DFT results

Within PET-OMAD-S (machine-learned potential), InLaS2 (space group #160) is found to have a ΔHf of -1.3 eV per atom. AlBHfTi2 (space group #123) was studied in PET-OMat-S (machine-learned potential), where its ΔHf equals -0.4 eV per atom.